Calculated properties

TiTaNi2Al4 (space group Pmm2, orthorhombic), +2.25% [001]/[010] shear strain; PBEsol; mean nearest-neighbor separation: 2.545 angstrom; smallest first-neighbour distance of aluminum: 2.437 angstrom; longest Al–X distance (X = first-shell neighbor): 3.239 angstrom
Zn2GaAl3O8 (space group Cm, monoclinic), -4.5% biaxial strain in (010), no Poisson relaxation; LDA; electron effective mass: 0.37 mₑ
TaWCN (space group R3m, rhombohedral); PET-MAD-S 1.6 (machine-learned potential); softest optical mode frequency at q = 0 (negative if unstable): 134.2 cm^-1
Ga3AlN4 (space group Pm, monoclinic), under biaxial strain of -1% in the (001) plane; revTPSS; harmonic mean of the directional hole effective masses: 0.502 mₑ
CsCu4As3 (space group P4/mmm, tetragonal); PET-OMat-S (machine-learned potential); Hill-averaged shear modulus G_H: 17.44 GPa; VRH Young's modulus: 45.25 GPa; stiffness matrix element C11: 72.07 GPa; stiffness matrix element C12: 17.54 GPa; stiffness matrix element C13: 28.18 GPa; stiffness matrix element C33: 46.35 GPa
V6CN5 (space group P2/m, monoclinic); r²SCAN; smallest first-neighbour distance of nitrogen: 2.047 angstrom; longest N–X distance (X = first-shell neighbor): 2.114 angstrom
Pb2MgSe2Te (space group P-3m1, trigonal), under uniaxial strain of +2.4% in the [0001] direction, other dimensions fixed; LDA; harmonic mean of the directional hole effective masses: 0.228 mₑ
TiSi2O6 (space group C2); GLLB-SC (remark: doubtful); electron effective mass: 6.18 mₑ
indium mononitride, +1.6% biaxial strain in (0001), no Poisson relaxation; LDA; mean nearest-neighbor separation: 2.158 angstrom; smallest first-neighbour distance of nitrogen: 2.158 angstrom; longest N–X distance (X = first-shell neighbor): 2.160 angstrom
YGa3O6 (space group R3, rhombohedral), under biaxial strain of -2% in the (0001) plane; PBE; theoretical energy gap: 2.85 eV
CoNi3Si8 (space group Pmmm, orthorhombic), under biaxial strain of +2% in the (001) plane; PBE (remark: without LO-TO splitting); highest phonon wavenumber at q = 0 (without LO–TO splitting): 387 cm^-1
Li6HgO4 (space group P42/nmc); LDA (VWN); harmonic mean of the directional hole effective masses: 2.037 mₑ
GeSi4C5 (space group R3m, rhombohedral); SevenNet-l3i5+D3(BJ) (machine-learned potential); E_form: -0.16 eV atom⁻¹
HfTi2N2O (space group I4mm); MACE-MPA-0 (machine-learned potential) (remark: without LO-TO splitting); highest phonon wavenumber at q = 0 (without LO–TO splitting): 563 cm^-1
CdZn3S3Se (space group P3m1, trigonal), under biaxial strain of +1.5% in the (0001) plane; vdW-DF; energy difference ΔE with respect to the unstrained lattice: 3.425 meV/atom; mean biaxial stress (tension positive): 1.408 GPa
4H-carborundum (space group P63mc, hexagonal); PBEsol; electron effective mass: 0.35 mₑ; vs expt.: electron mass 0.36 m_e (4H, 300 K)
SrCaTiSnO6 (space group I-4, tetragonal), under biaxial strain of -1% in the (100) plane; PBE; cell parameter along the c axis: 7.988 angstrom; D_calc: 5.223 g cm⁻³; mean nearest-neighbor separation: 2.082 angstrom; smallest first-neighbour distance of strontium: 2.580 angstrom; longest Sr–X distance (X = first-shell neighbor): 3.084 angstrom; ε_zz (z normal to the (100) plane): 0.794 %
HfZrSnS6, nanosheet, biaxial in-plane strain ε = +1.2%; MACE-MPA-0 (machine-learned potential); energy difference ΔE with respect to the unstrained lattice: 3.034 meV/atom; average in-plane stress σ_2D (+ tensile, − compressive): 0.983 N/m
MgCd2SSe2 (space group Imm2, orthorhombic), under biaxial strain of -1.2% in the (001) plane; HSE03; theoretical min. direct gap: 1.950 eV
SnSrTi2O6 (space group P4mm, tetragonal); MACE-MPA-0+D3(BJ) (machine-learned potential) (remark: doubtful: it relaxed to a cell whose proportions differ from the given one's by over 8%); volume per atom: 12.5 Å³ per atom
CuAu-ordered InGaSb2; r2SCANh; theoretical min. direct gap: 0.592 eV; vs expt.: Ga0.5In0.5Sb (alloy, F-43m): band gap 0.34 eV
Ga2PAs (space group Pmn21, orthorhombic), under biaxial strain of +1% in the (001) plane; r²SCAN; longest Ga–X distance (X = first-shell neighbor): 2.460 angstrom; ε_zz (z normal to the (001) plane): -0.855 %
NaGaTe2 (space group P4/mmm, tetragonal); MACE-MPA-0 (machine-learned potential); volume per atom: 28.4 Å³ per atom
Ba2Hf2As3Br3 (space group P-6m2, hexagonal); PBE; near-Fermi-level density of states (DOS, window half-width ≈ 0.2 eV): 0.284 states/eV per atom